DFT results

[DFT-PBEsol] AuCrV2O7 in C2, neutral Cr interstitial, 33-atom cell: maximum host-atom displacement Δr_max = 1.342 Å
[DFT-PBEsol] PdSeS in Pca2₁, Pdᵢ⁰, 24-atom cell: maximum host-atom displacement Δr_max = 0.599 Å